| Compound | Space group | Case | Theory | Total spin magnetic moment of the cell [μ_B] | Highest spin magnetic moment among all atomic sites [μ_B] |
|---|---|---|---|---|---|
| tetragonal americium oxybromide | P4/nmm, No. 129 | neutral $\mathrm{V_{Am}}$, 24-atom simulation cell | r²SCAN | 39 | 5.218 |